optB88-vdW//rev-vdW-DF2 run on the reaction Hf(NH)I3* → HfI3* + NH* on Hf/N-terminated HfN(100) (remark: this method puts whole depositions too far uphill) finished: reaction energy (each species adsorbed separately) = 2.16 eV
RPBE on rescaled r2SCAN geometries run on CoSi (P2_13, #198), substrate-free layer, 1.77 nm thick, parallel to the (111) plane, 28 atomic layers thick, inequivalent surfaces, Co termination on top, cleaved 0.71 Å above the next Si plane, current in the [10-1] direction at 300 K (remark: not checked against measurements; functionals differ widely on its moments) finished: ballistic conductance per width (Fermi level shifted by -0.2 eV) = 3.70 G₀/nm, ballistic conductance per width (Fermi level shifted by -0.1 eV) = 2.65 G₀/nm, ballistic conductance per width (Fermi level shifted by +0.1 eV) = 4.39 G₀/nm, ballistic conductance per width (Fermi level shifted by +0.2 eV) = 3.43 G₀/nm
ωB97M-V/SMD//B3LYP-D4 run on wet-etch step in which aqueous OH⁻ breaks the Ge-Si bond of the SiGe cluster model Ge(SiH3)(OH)2-SiH3, plus 2 explicit H2O, etchant conc. 1 M, proceeding associatively on a path other than the lowest found (remark: this method missed its lab check; ωB97M-V's barriers for Ge and SiGe are far above those from measured etch rates) finished: Gibbs energy barrier at 25 °C (largest rise from the reactants or any minimum reached first) = 66.0 kJ/mol
r²SCAN run on Rh interstitial in a-AlN, ensemble mean over amorphous models, lowest-energy site in each (remark: not checked against measurements; a learned potential made the glass; charge or spin leaves the guest in some cells) finished: transition level above valence band (+2/+1) = 0.03 eV
RPBE on r2SCAN geometries run on ZrSi2 (Cmcm, #63), gold impurity atoms dissolved, rich limits from the elemental reference phases or the onset of spontaneous vacancy formation, neglecting secondary compound phases (remark: not checked against measurements) finished: equilibrium activation energy of diffusion as an interstitial, from its most stable site (Zr-rich) = 4.37 eV, equilibrium activation energy of diffusion as an interstitial, from its most stable site (Si-rich) = 3.54 eV
PBEsol ΔSCF on r2SCAN+rVV10 geometries run on β-Si3N4(0001) (6.0 NH2/nm², 6.0 NH/nm²), C atom (in a molecule with no bond to the surface; bonded to 2 H and 2 C) of intact adsorbed (2,4-dimethylpentadienyl)(ethylcyclopentadienyl)ruthenium, adsorption density 0.67 nm⁻² (remark: its lab check passed, but had no case like this) finished: core-level C 1s binding energy (from the vacuum level of the adsorbate-free surface, calibrated to one measured line) = 289.82 eV
r2SCAN+rVV10 run on dimerized Si0.5Ge0.5(100)-(2×1) with all dimer atoms singly capped by hydrogen, etch step (*Ge)2(*SiH)Ge• + SF6(g) → (*Ge)2(*SiH)GeF + SF5(g) (the dangling bond taking F from SF6), 1.22 nm² surface cell (remark: its k-points omit Γ, so the gap may be too wide; one random arrangement of the alloy) finished: highest occupied level of the slab (before the step, relative to vacuum) = -4.99 eV, lowest unoccupied level of the slab (before the step, relative to vacuum) = -4.10 eV, highest occupied level of the slab (after the step, with any gaseous product gone, relative to vacuum) = -5.38 eV
PBEsol ΔSCF on r2SCAN+rVV10 geometries run on clean, distorted cubic TaN(100) surface, surface Ta atom (bonded to 3 N, and to O of the adsorbate; 0.1 Å above the adsorbate-free surface's top heavy atom) beside adsorbed atomic O, adsorption density 0.65 nm⁻² (remark: its lab check passed, but had no case like this; the thin slab distorts; the surface is metastable, as it has a lower form; a lower magnetic state wasn't used; the slab is probably too thin, so it may be 0.4 eV off; a bond of the surface opens) finished: core-level Ta 4f7/2 binding-energy shift (relative to the substrate's own line) = 0.11 eV
HSE06 on r2SCAN+rVV10 geometries run on polar orthorhombic (Pca21) ZrO2 with Al on 3.12% of the cation sites and V on 3.12% of the cation sites, stress-free, one quasi-random Zr30AlVO64 cell, uniform polarization reversal with oxygen crossing the cation planes, through Pbcm finished: calculated band gap (at the transition state) = 3.12 eV
PBEsol ΔSCF on r2SCAN+rVV10 geometries run on bare, unpassivated (110) GaAs, surface Ga atom (bonded to 3 As, and to Cl of the adsorbate; 0.4 Å below the adsorbate-free surface's top heavy atom; one of 2 alike) beside intact adsorbed TiCl4, adsorption density 0.74 nm⁻² (remark: its lab check passed, but had no case like this) finished: core-level Ga 2p3/2 binding-energy shift (relative to the substrate's own line) = 0.30 eV
r²SCAN run on amorphous In-Ga-Zn oxide (In:Ga:Zn = 1:3:6), H atom (of a hydroxyl; nearest O at 0.974 and 1.82 Å; its O has Zn at 1.95 Å (which has 4 O), Zn at 2.02 Å (4 O), Zn at 2.30 Å (5 O)) at interstitial H (charge -1; as a hydroxyl; nearest metals Zn at 2.6 Å, Zn at 2.6 Å, Zn at 2.6 Å, Ga at 2.7 Å and Zn at 2.7 Å) (remark: such values missed their lab check, which had only other elements; a learned potential made the glass; metals trap two of the electrons, and in HSE06 such forms are almost never as stable as charge +1; includes a lasting rearrangement of the glass) finished: quadrupole coupling C_Q of ²H = 0.259 MHz, field-gradient asymmetry η = 0.06
r2SCAN ΔSCF on HSE06 geometries run on amorphous Al2O3 on an amorphous InGaZn4O7 substrate, O atom (bonded to 3 Al at 1.72 to 1.88 Å and 1 Zn at 2.08 Å; 2.4 Å from the defect's centre; 2.0 Å into the amorphous Al2O3 from the interface) at an O vacancy (charge +2; 0.1 Å into the amorphous Al2O3 from the interface) in a stack (remark: atoms' shifts narrowly missed their lab check; one small model of the interface; includes a wider rearrangement of the stack) finished: core-level O 1s binding-energy shift (relative to the same atom without the defect) = 0.35 eV
rev-vdW-DF2 run on CH3CO* dissociation to CH3C* + O* at the (100) surface of iridium finished: C-O distance in the transition state (breaking bond) = 1.99 Å, magnitude of the transition state's imaginary frequency (rigid slab) = 419 cm-1, net Bader charge on the adsorbate in the transition state = -0.73 e, zero-point correction to the forward barrier = -0.05 eV
ωB97M-V/SMD//B3LYP-D4 run on third transition state in the aqueous cleavage of the Si-B bond of SiH2(OH)-BH3⁻ (a cluster model of boron-doped silicon) by F⁻ with NH4⁺, 3 further explicit waters, etchant at 1 mol/L, its parts already together, direct path with no adduct; at this point: Si-F forms and Si-B breaks finished: Si-B Wiberg bond order (bond to the leaving group) = 0.20, intrinsic atomic orbital charge on the central Si = 1.24 e, intrinsic atomic orbital charge on the leaving B = -0.35 e, Si-F Wiberg bond order (forming bond) = 0.11
HISS run on tetragonal SrTiO3 (I4/mcm), Zn on Ti's site, net spin 0 μB at charge 0 and 1 μB at charge -1 (remark: one charge is never the lowest (negative U); one vibration describes it poorly; depends on the cell's size; may include a distortion of the host itself; from an extrapolated curve; such values missed their lab check) finished: Huang Rhys factor (charge 0, from the geometry of charge -1) = 61, Huang Rhys factor (charge -1, from the geometry of charge 0) = 160
r²SCAN run on amorphous oxide of In and Zn in the atomic ratio 1:2, H atom (neighbours Zn at 1.68 Å (which has 3 O), In at 1.86 Å (4 O), Zn at 1.99 Å (4 O); nearest O at 2.46 and 2.50 Å) at an O vacancy holding two H (charge +2; as one H on metal and a hydroxyl; the missing O was bonded to 1 In and 3 Zn; nearest metals Zn at 1.7 Å, In at 1.9 Å, Zn at 2.2 Å, Zn at 2.7 Å and In at 3.3 Å) (remark: such values missed their lab check, which had only other elements; a learned potential made the glass; the sign means little, as η is near 1) finished: quadrupole coupling C_Q of ²H = 0.049 MHz, field-gradient asymmetry η = 1